## amorphous Al2O3 with 7.2 OH per nm², reaction O-H* + SiH3Cl → O-SiH2Cl* + H2, 1.11 nm² cell
optB88-vdW//r²SCAN+rVV10 results
remark: not checked against measurements; one patch of a glass that a learned potential made; other bonds change too; the slab has a lower form
reaction energy from the separated reactants to the adsorbed products: -1.27 eV
net reaction energy with reactants and products at infinite separation: -1.22 eV
reaction energy for desorption of the gaseous product: 0.06 eV